DFT results

DFT-r2SCAN predicts that tetragonal Mn₄AlSi₃N₈ (P-4) has a maximum magnetic moment on an individual atom of 3.71 μ_B, a volume magnetization μ0M of 0.05 T, an unsigned degree of spin polarisation at EF of 7 % and an energy change from FM to the most stable non-FM ordering of -277.2 meV per magnetic atom.

DFT-r2SCAN predicts that CsCu6O8 (Pmmm) (remark: the magnetic order is undecided) has a maximum magnetic moment on an individual atom of 0.50 μ_B, a volume magnetization μ0M of 0.02 T, an unsigned degree of spin polarisation at EF of 47 % and an energy change from FM to the most stable non-FM ordering of -9 meV per magnetic atom.

DFT-r2SCAN gives Na6Cu7O14 (C2/m) (remark: the magnetic order is undecided) a maximum magnetic moment on an individual atom of 0.07 μ_B, a volume magnetization μ0M of 0.04 T and an unsigned degree of spin polarisation at EF of 90 %.

r2SCAN+rVV10 predicts that tetragonal CoZrSe (P4/nmm) (remark: the magnetic order is undecided) has a maximum magnetic moment on an individual atom of 1.65 μ_B, a volume magnetization μ0M of 0.20 T, an unsigned degree of spin polarisation at EF of 17 % and an energy change from FM to the most stable non-FM ordering of 0.0 meV per magnetic atom.

r2SCAN+U gives tetragonal V₃As₂O₉ (P4bm) (remark: the magnetic order is undecided) a maximum magnetic moment on an individual atom of 0.72 μ_B, a volume magnetization μ0M of 0.00 T and an energy change from FM to the most stable non-FM ordering of -2 meV per magnetic atom.

DFT-r2SCAN gives triclinic Sr₇La₅Os₄O₂₄ (P1) a maximum magnetic moment on an individual atom of 1.30 μ_B, a volume magnetization μ0M of 0.00 T, an unsigned degree of spin polarisation at EF of 5 % and an energy change from FM to the most stable non-FM ordering of -10 meV per magnetic atom.

DFT-r2SCAN predicts that tetragonal MnSiAsSe (I4/m) has a maximum magnetic moment on an individual atom of 3.86 μ_B, a volume magnetization μ0M of 0.00 T, an unsigned degree of spin polarisation at EF of 0.00 % and an energy change from FM to the most stable non-FM ordering of -14 meV per magnetic atom.

r2SCAN+U gives Mg3NiO4 (Cm) a maximum magnetic moment on an individual atom of 1.67 μ_B, a volume magnetization μ0M of 0.00 T and an energy change from FM to the most stable non-FM ordering of -1 meV per magnetic atom.

r2SCAN+rVV10 predicts that tetragonal Cs₅Ca₂As₂ (I4/mmm) (remark: the magnetic order is undecided) has a maximum magnetic moment on an individual atom of 0.05 μ_B, a volume magnetization μ0M of 0.02 T and an unsigned degree of spin polarisation at EF of 15 %.

DFT-r2SCAN predicts that orthorhombic MoAl₃ (Immm) has a maximum magnetic moment on an individual atom of 0.52 μ_B, a volume magnetization μ0M of 0.00 T, an unsigned degree of spin polarisation at EF of 0.00 % and an energy change from FM to the most stable non-FM ordering of -13 meV per magnetic atom.

r2SCAN+rVV10 predicts that trigonal Y₃Be₂B₄ (P-3m1) (remark: the magnetic order is undecided) has a maximum magnetic moment on an individual atom of 0.09 μ_B, a volume magnetization μ0M of 0.05 T and an unsigned degree of spin polarisation at EF of 9 %.

DFT-r2SCAN gives tetragonal CsTh₂Te₃ (P4/mmm) (remark: the magnetic order is undecided) a maximum magnetic moment on an individual atom of 0.16 μ_B, a volume magnetization μ0M of 0.04 T, an unsigned degree of spin polarisation at EF of 36 % and an energy change from FM to the most stable non-FM ordering of 0.0 meV per magnetic atom.

DFT-r2SCAN gives Ba2Ce4Ru11 (P-3m1) (remark: the magnetic order is undecided) a maximum magnetic moment on an individual atom of 0.26 μ_B, a volume magnetization μ0M of 0.02 T, an unsigned degree of spin polarisation at EF of 12 % and an energy change from FM to the most stable non-FM ordering of 0.0 meV per magnetic atom.

r2SCAN+U predicts that orthorhombic MgNiIr₅CdB₂ (Cmmm) has a maximum magnetic moment on an individual atom of 1.17 μ_B, a volume magnetization μ0M of 0.00 T, an unsigned degree of spin polarisation at EF of 0.00 % and an energy change from FM to the most stable non-FM ordering of -24 meV per magnetic atom.

DFT-r2SCAN gives orthorhombic MnGaO₃ (Ibca) a maximum magnetic moment on an individual atom of 3.26 μ_B, a volume magnetization μ0M of 0.00 T and an energy change from FM to the most stable non-FM ordering of -41 meV per magnetic atom.

DFT-r2SCAN gives orthorhombic Sc₃CoC₄ (Immm) a maximum magnetic moment on an individual atom of 0.59 μ_B, a volume magnetization μ0M of 0.00 T, an unsigned degree of spin polarisation at EF of 0.00 % and an energy change from FM to the most stable non-FM ordering of -6 meV per magnetic atom.